- [Hf(C2O4)(OH)(H2O)4]⁺(aq), pentagonal bipyramidal, singlet, ligand bound by 2 carboxyl O; ligand, in any protonation state: oxalate: ωB97M-V/SMD//B3LYP-D4 with no outer waters Hf partial atomic charge (IAO) 1.77 e, intrinsic atomic orbital charge on the oxalate ligand -1.31 e, average intrinsic atomic orbital (IAO) charge per coordinated water molecule 0.22 e, sum of IAO atomic charges over the OH ligand -0.34 e, q_IAO(most positive H) 0.452 e